1. intermetallic CrCu5 [Cmmm], same cell size and shape as CrPt5: PBEsol mean nearest-neighbor separation 2.702 Å, average Cu-site bond length (12 nearest neighbors) 2.738 Å